{"compound": "LaSb3", "space_group": "C2/m", "method": "r2SCAN+rVV10", "shortest Sb–Sb bond length [Å]": 2.88, "nearest-neighbour La–Sb distance [Å]": 3.33}